Computed values

crystal, symmetry, case, functional, specific surface energy [J/m^2]
(001) PdCuSn surface, "I4/mmm, #139", slab thickness = 13.5 Å, r²SCAN, 0.82
(101̄0) YbAuSb surface, "P6₃mc, #186", slab thickness = 8.1 Å, GGA-PBEsol, 1.04